At the DFT (PBEsol) level, Nb$_2$TaSiGe$_5$ (space group C2) (biaxial ε$_∥$ = +2.4%, (001) plane) shows an average DOS within approximately ±0.2 eV of the Fermi level of 0.384 states/eV per atom, an E$_{strained}$ − E$_{unstrained}$ of 19.03 meV atom⁻¹ and a direction-averaged in-plane stress σ$_{ip}$ (positive for tension) of 7.750 GPa.
According to DFT (PBEsol), Co$_2$Cu$_4$Al (space group C2/m) (biaxial ε$_∥$ = -1%, (001) plane) has a V/N of 11.2 Å^3/atom.
According to r2SCAN meta-GGA, TaRu$_4$ (space group I4/m) has a formation enthalpy of -0.09 eV per atom.
At the r2SCAN meta-GGA level, Ba2PtCu (space group Amm2) shows a B$_0$ of 30 GPa.
According to HSE06 hybrid DFT, MnTe$_2$ (manganese ditelluride) (space group Cmce) has a calculated VBM–CBM gap of 0.00 eV.
According to DFT (PBEsol), MgB$_2$GeO$_6$ (space group R$\bar{3}$) (P = 8 GPa) has a strong-absorption onset (α = 10 μm⁻¹) of 5.895 eV, a reflectance at 589 nm of 9.339 %, a refractive index at 589 nm of 1.880, a k at 589 nm of 0.000, a refractive index at 193 nm of 2.270 and a k at 193 nm of 0.267.
According to PET-MAD-S 1.6 (machine-learned potential), Zr$_2$V$_2$C$_3$N (space group R$\bar{3}$m) (in the unit cell of Ti$_2$V$_2$C$_3$N) has a Hill shear modulus of 240.1 GPa, an aggregate Young's modulus Y (VRH) of 599.9 GPa, a C11 of 685.2 GPa, a C12 of 216.8 GPa, a C13 of 275.1 GPa and a C33 of 689.6 GPa.
According to DFT (PBEsol), WPdSi (space group Pnma) has an elastic Debye temperature θ$_D$ of 311.7 K.